(110)-oriented silicon terminated with one hydrogen per topmost surface atom, reaction MoCl5 → MoCl4* + Cl* (opening one of the surface's Si-Si bonds), lateral cell area: 1.25 nm² by optB88-vdW//r2SCAN+rVV10 (remark: r2SCAN+rVV10 missed its lab check on barriers; a higher saddle may lie on the way; a spin crossing wasn't calculated; other bonds change too) → ΔE‡ (from the adsorbed state) 1.36 eV, E_TS relative to the separated reactants 0.72 eV, max ΔE‡ from a minimum on the path 1.42 eV
bare TiN(100), reaction Mo(cht)(CO)3 → Mo(cht)(CO)2* + CO* (and then CO leaves to the gas; Mo(cht)(CO)3 = tricarbonyl(cycloheptatriene)molybdenum) at a full inhibitor layer of pyridine (bound by pyridine → C5H4N* + ½ H2; 4.5 per nm²), less one molecule per cell,, 1.78 nm² cell by rev-vdW-DF2//r2SCAN+rVV10 (remark: not checked against measurements; a spectator ligand has slipped on or left its metal; an unconfirmed saddle; its electronic state is in doubt) → ΔE‡ (from the adsorbed state) 1.99 eV
product state of O-H* + CoCp2 → O-Co(C₅H₅)* + CpH on a-SiO₂ at 4.1 OH nm⁻², reaction Co(C5H5)* + H2 → CoH(C5H5)* + H* (with that H on an atom that held the fragment), lateral cell area: 1.45 nm² by r2SCAN+rVV10 (remark: not checked against measurements; a spin crossing wasn't calculated; an unconfirmed saddle; one patch of a glass that a learned potential made; the precursor's own reaction is doubtful; the slab has a lower form) → ΔE‡ (from the adsorbed state) 1.07 eV, E_TS relative to the separated reactants 0.56 eV
amorphous Al₂O₃ surface bearing 7.2 OH groups per nm², reaction O-[C3H9Si]* + MoO2(acac)2 → O-MoO(acac)2(O[C3H9Si])* (MoO2(acac)2 = bis(acetylacetonato)dioxomolybdenum) at a full inhibitor layer of (dimethylamino)trimethylsilane (bound by SiMe3(NMe2) + H* → SiC3H9* + C2H7N; 2.7 per nm²), less one molecule per cell,, lateral cell area: 1.11 nm² by HSE06-D3(BJ)//r2SCAN+rVV10 (remark: not checked against measurements; an unconfirmed saddle; crowded by its periodic images; one patch of a glass that a learned potential made; the slab has a lower form) → ΔE‡ (from the adsorbed state) 2.88 eV
amorphous HfO₂ surface with an OH density of 6.7 nm⁻² and chemisorbed O-Ru(C₆H₆)(chd·H)* formed when Ru(C₆H₆)(chd) reacts at O-H* with H transferred to the chd ligand, reaction Ru(C6H6)(chd·H)* + H2 → Ru(chd·H)(H2)* + C6H6 (with the co-reactant's H-H bond parted), lateral cell area: 1.19 nm² by rev-vdW-DF2//r2SCAN+rVV10 (remark: not checked against measurements; a lower path may exist; a structure isn't fully relaxed; one patch of a glass that a learned potential made; the saddle may be that of another motion) → ΔE‡ (from the adsorbed state) 1.42 eV, E_TS relative to the separated reactants 1.29 eV
amorphous MoO₃ with an OH density of 4.1 nm⁻², as a model of native Mo oxide, reaction Hf(MeCp)2Me2 → HfC13H17* + CH3* (Hf(MeCp)2Me2 = dimethylbis(methylcyclopentadienyl)hafnium), lateral cell area: 1.46 nm² by rev-vdW-DF2//r2SCAN+rVV10 (remark: r2SCAN+rVV10 missed its lab check on barriers; a higher saddle may lie on the way; a spin crossing wasn't calculated; its electronic state is in doubt; one patch of a glass that a learned potential made; the path was followed in a higher electronic state) → ΔE‡ (from the adsorbed state) 0.77 eV, E_TS relative to the separated reactants -0.03 eV
Cu2O(100) with 5.6 bridging OH per nm² (a model of copper's native oxide), carrying the product of Ru(C6H6)(chd) → C12H13Ru* + H* (by C-H scission, and then H2O leaves to the gas, taking the surface's OH with it), reaction Ru(chd)(C6H5)* + H2 → RuH(C6H5)(chd·H)*, lateral cell area: 1.43 nm² by optB88-vdW//r2SCAN+rVV10 (remark: not checked against measurements; a barrierless path may exist; a lower path may exist; the precursor's own reaction is doubtful) → ΔE‡ (from the adsorbed state) 1.50 eV, E_TS relative to the separated reactants 1.38 eV
bare Ru(0001) slab, reaction C2H5S* → C2H4 + SH* at a full inhibitor layer of diethyl sulfide (bound by Et2S → C2H5S* + C2H5*; 2.5 per nm²), lateral cell area: 1.57 nm² by optB88-vdW//r2SCAN+rVV10 (remark: r2SCAN+rVV10 missed its lab check on layers' densities and losses; the reference surface relaxed to a lower form) → kinetic barrier 1.39 eV, ΔE_rxn (adsorbed products) 1.15 eV, reaction energy with products at infinite separation 1.49 eV, desorption energy of the gaseous by-product 0.34 eV
hydrogen-passivated Si₀.₅Ge₀.₅(100)-(2×1) surface with a single H on every dimer atom, reaction Ge-H* + MoCl5 → Ge-Cl* + MoHCl4, lateral cell area: 1.22 nm² by r2SCAN+rVV10 (remark: this method missed its lab check on barriers; one random arrangement of the alloy) → ΔE‡ (from the adsorbed state) 0.63 eV, E_TS relative to the separated reactants -0.20 eV
amorphous Si3N4 with 4.3 NH2 and 4.3 NH per nm², carrying the product of N-H* + MoO2(acac)2 → N-MoO2(acac)* + Hacac, reaction MoO2(acac)* + H2 → MoHO2* + Hacac, lateral cell area: 2.33 nm² by optB88-vdW//r2SCAN+rVV10 (remark: not checked against measurements; its edge-sharing tetrahedra may be unusually reactive; one patch of a glass that a learned potential made; the precursor's own reaction is doubtful; the reference surface relaxed to a lower form; the slab has a lower form) → ΔE‡ (from the adsorbed state) 1.39 eV, E_TS relative to the separated reactants 1.31 eV, energy of the adsorbed products relative to the separated reactants 1.03 eV, ΔE_rxn (separated reactants → separated products) 1.47 eV, desorption energy of the gaseous by-product 0.44 eV
bare W(110), reaction C8H10N* + H2O → PhNMe2 + OH* at a full inhibitor layer of N,N-dimethylaniline (bound by PhNMe2 → C8H10N* + ½ H2; 2.0 per nm²), 1.48 nm² cell by r2SCAN+rVV10 (remark: this method missed its lab check on layers' densities and losses; a higher saddle may lie on the way; a lower path may exist) → ΔE‡ (from the adsorbed state) 1.33 eV, E_TS relative to the separated reactants 1.07 eV